DFT results

According to r²SCAN, averaged at 300 K, KBiTe$_2$ (R$\bar{3}$m) has a mean hole mass of 1.39 mₑ.

At the r²SCAN+rVV10, averaged at 300 K level, CuFeS2 (P-4m2) shows a mean hole mass of 1.62 mₑ.

At the r²SCAN+rVV10, averaged at 300 K level, Ca4GeS5 (P21/m) shows a mean hole mass of 0.58 mₑ.

According to r²SCAN+U, averaged at 300 K, Ni$_2$InSbO$_6$ (R3) has a mean hole mass of 7.83 mₑ.

According to a calculation of effective masses (r²SCAN on HSE06's structure, without spin-orbit coupling), cubic double perovskite Sr$_2$AlSbO$_6$ has a mean hole mass of 1.71 mₑ, a density-of-states mass of the electrons of 0.33 mₑ, an electron mass in the lightest direction of 0.34 mₑ, an electron mass in the heaviest direction of 0.34 mₑ, an electrons' distance to the next band at their edge of 2.84 eV and a density-of-states mass of the holes of 4.84 mₑ.

At the r²SCAN, averaged at 300 K level, ZnGeTeO6 (P312) shows a mean hole mass of 3.76 mₑ.

According to r²SCAN+rVV10, averaged at 300 K, cubic lead titanate has a mean hole mass of 0.48 mₑ.

According to a calculation of effective masses (r²SCAN on HSE06's structure, without spin-orbit coupling), Th2PON (I-4m2) has a mean hole mass of 0.47 mₑ, a density-of-states mass of the electrons of 0.55 mₑ, an electron mass in the lightest direction of 0.36 mₑ, an electron mass in the heaviest direction of 1.81 mₑ, an electrons' distance to the next band at their edge of 0.15 eV and a density-of-states mass of the holes in r2SCAN of 1.84 mₑ.

At the r²SCAN+rVV10, averaged at 300 K level, Tl$_2$HgSnS$_4$ (I$\bar{4}$2m) shows a mean hole mass of 0.63 mₑ.

At the r²SCAN+rVV10, averaged at 300 K level, sulvanite copper niobium sulfide shows a mean hole mass of 0.95 mₑ.

At the a calculation of effective masses (r²SCAN on HSE06's structure, without spin-orbit coupling) level, LiTlSe (Pnma) shows a mean hole mass of 0.62 mₑ, a density-of-states mass of the electrons of 0.95 mₑ, an electron mass in the lightest direction of 0.32 mₑ, an electron mass in the heaviest direction of 0.47 mₑ, an electrons' distance to the next band at their edge of 0.02 eV and a density-of-states mass of the holes of 1.10 mₑ.

According to r²SCAN+rVV10, averaged at 300 K, CuZnSn$_3$P$_5$ (C2) has a mean hole mass of 0.32 mₑ.

At the r²SCAN, averaged at 300 K level, Pb$_2$OIF (Cmme) shows a mean hole mass of 1.517 mₑ.

According to a calculation of effective masses (r²SCAN on HSE06's structure, without spin-orbit coupling), MgCdS$_2$ (R$\bar{3}$m) has a mean hole mass of 1.14 mₑ, a density-of-states mass of the electrons of 0.67 mₑ, an electron mass in the lightest direction of 0.29 mₑ, an electron mass in the heaviest direction of 0.32 mₑ, an electrons' distance to the next band at their edge of 2.61 eV and a density-of-states mass of the holes of 4.39 mₑ.

At the r²SCAN, averaged at 300 K level, FeGeO$_3$ (iron metagermanate) (P$\bar{1}$) shows a mean hole mass of 2.86 mₑ.

At the r²SCAN, averaged at 300 K level, BeGeN2 (Pna21) shows a mean hole mass of 1.29 mₑ.